Simulation summary

## OH-passivated Si(111) with one OH per outermost Si atom, etch step (*Si)3Si(OH) + HCl(g) → (*Si)3SiCl + H2O(g) (HCl replacing OH), periodic slab with a lateral area of 1.15 nm²
HSE06-D3(BJ)//r2SCAN+rVV10 results
remark: its k-points omit Γ, so the gap may be too wide
calculated gap of the thin slab with its surface states (before the step): 1.74 eV
highest occupied level of the slab (before the step, relative to vacuum): -4.91 eV
lowest unoccupied level of the slab (before the step, relative to vacuum): -3.17 eV
calculated gap of the thin slab with its surface states (after the step, with any gaseous product gone): 1.74 eV
highest occupied level of the slab (after the step, with any gaseous product gone, relative to vacuum): -5.16 eV
lowest unoccupied level of the slab (after the step, with any gaseous product gone, relative to vacuum): -3.42 eV